Calculated properties

crystal	symmetry	system	functional	remark	result
Ba2ScO3	Immm	-0.75% uniaxial strain along [001]	r²SCAN	-	cell length a 3.860 angstrom; b lattice parameter 4.191 angstrom; c 13.65 angstrom; crystallographic density D$_x$ 5.529 g/cm³; nearest-neighbor distance averaged over all atoms 2.287 angstrom; shortest bond length from Ba to its first coordination sphere 2.684 angstrom
Ca$_2$HgO$_3$	R$\bar{3}$m	-	GGA-PBEsol	doubtful: two programs disagree under PBEsol	electron band mass 0.72 m_e
Sn$_3$PtS$_6$Se$_2$	P3m1	uniaxial strain ε = +1.2% along [11$\bar{2}$0]	r²SCAN+D3(BJ)	-	strain energy per atom 1.273 meV/atom; uniaxial stress (tension positive) 1.476 GPa
CsErS$_2$	R$\bar{3}$m	-2.4% (0001) biaxial strain	PET-OMat-S (machine-learned potential)	-	volume 27.8 A^3/atom
Ba$_2$Ta$_2$O$_7$	Imma	cell parameters taken from Ba$_2$Bi$_2$O$_7$	SevenNet-l3i5 (machine-learned potential)	-	minimum optical phonon frequency ω$_{min}$ at the Γ point (imaginary modes negative) -275.0 cm-1
Ti2NiAl9	P-1	-	HSE	-	calculated band gap 0.00 eV
MgYAu$_2$Zn$_2$	P$\bar{3}$m1	-	PET-OMat-S (machine-learned potential)	-	Voigt–Reuss–Hill shear modulus 30.87 GPa; Hill-averaged Young's modulus 81.78 GPa; single-crystal elastic constant C11 147.1 GPa; single-crystal elastic constant C12 80.20 GPa; single-crystal elastic constant C13 47.28 GPa; single-crystal elastic constant C33 91.40 GPa
GeSi$_5$C$_6$	Pmm2	-	PET-OMAD-S (machine-learned potential)	-	compression modulus 207 GPa
Ta$_3$TiVN$_5$	P3m1	-	r²SCAN	-	crystallographic density D$_x$ 11.64 g/cm³; nearest-neighbor distance averaged over all atoms 2.165 angstrom; cell length a 2.898 angstrom; c 13.97 angstrom; Ti-site bond length averaged over the 6 nearest neighbours 2.169 angstrom
Ti$_3$Ta$_3$C$_2$N$_4$	P3m1	-	r²SCAN+SOC	-	near-Fermi-level density of states (DOS, window half-width ≈ 0.4 eV) 0.355 states/eV per atom
Mn4Pd3Ni	P4/mmm	-	GGA-PBEsol	-	polycrystalline transverse sound velocity 2.568 km s⁻¹; elastic Debye temperature θ$_D$ 357.8 K
Sr$_2$MnO$_3$	Immm	-	GAM	-	magnetic moment per atom 0.64 μ_B/atom
ZnCN$_2$ (zinc cyanamide)	R$\bar{3}$m	-	GGA-PBEsol	-	electron band mass 0.69 m_e
CuPdAu$_7$	P312	-	DFT-LDA	-	volume 16.0 A^3/atom
BaSr$_2$ZrAl$_2$O$_9$	P$\bar{3}$m1	-	optB88-vdW	-	calculated band gap 0.00 eV
antifluorite dicalcium stannide	-	uniaxial strain ε = -2% along [001]	BLYP+D3	-	strain energy per atom 2.393 meV/atom; uniaxial stress (tension positive) -1.123 GPa